DFT results

Compound, Space group, System, Method, D(E) averaged from about 0.4 eV below to about 0.4 eV above E_F [states/eV per atom]
MoVS3Se, Pmm2, "P substituting for S (site 2 of 3), 1 in 12", DFT-r2SCAN, 0.414